Calculated properties

Crystal	Symmetry	System	Method	Remark	Result
purple plague (Al2Au)	Fm-3m	Pt substituting for Au, 1 in 8	DFT-PBEsol	-	average DOS within approximately ±0.4 eV of the Fermi level 0.315 states/eV per atom
PtTe2	No. 164	neutral platinum-on-tellurium antisite, 27-atom cell	DFT (r2SCAN)	-	mean radial displacement of the defect's first coordination shell (positive outward) -0.171 Å; maximum host-atom displacement 0.429 Å
HfOS (001) surface	No. 198	11.3 Å film	DFT (LDA)	-	conduction band minimum below the vacuum level 3.4 eV
Na4TeO5	No. 2	-	rSCAN	doubtful: it includes the strain energy of another functional's geometry	E_form -1.7 eV per atom